{"compound": "orthorhombic ScB12C2", "space_group": "#74", "method": "r2SCAN", "number of 3d electrons per scandium atom in filled states": 1.8, "centroid of the occupied Sc 3d PDOS (EF = 0) [eV]": -4.12, "number of 2p electrons per boron atom in filled states": 2.3, "centroid of the occupied B 2p PDOS (EF = 0) [eV]": -7.15, "number of 2p electrons per carbon atom in filled states": 3.2, "centroid of the occupied C 2p PDOS (EF = 0) [eV]": -6.16}
{"compound": "C19H16O2", "space_group": "P21", "method": "r²SCAN+rVV10", "closest C–H contact distance [Å]": 1.08, "closest C–O contact distance [Å]": 1.24, "minimum C–C interatomic distance [Å]": 1.33}
{"compound": "orthorhombic Y2NiRuGa4", "space_group": "#38", "method": "r2SCAN", "E_f [eV atom⁻¹]": -0.64}
{"compound": "LaIrSiH", "space_group": "P4/nmm", "method": "r2SCAN", "number of 3p electrons per silicon atom in filled states": 2.8, "centroid of the occupied Si 3p PDOS (EF = 0) [eV]": -3.72, "number of 1s electrons per hydrogen atom in filled states": 1.1, "centroid of the occupied H 1s PDOS (EF = 0) [eV]": -4.17}